Simulation summary

Q: What does r²SCAN+rVV10 give for an unsupported 6-cation-layer Hf0.5Zr0.5O2 (100) slab cleaved from the antipolar Pbca phase (-3% equibiaxial strain, adsorbate-free, plane-by-plane Hf/Zr alternation, hkl relative to a 10.0 × 5.2 × 5.1 Å cell) (remark: not checked against measurements)?
A: The σ11 for bulk material strained to match the film (axis 1 along the 4.91 Å in-plane cell edge, tension positive) is -12.45 GPa, the in-plane stress perpendicular to the 4.91 Å cell edge in the bulk crystal at the same strain (tensile positive) is -14.12 GPa and the magnitude of the in-plane shear stress along the 4.91 Å cell edge in the bulk crystal at the same strain is 0.02 GPa.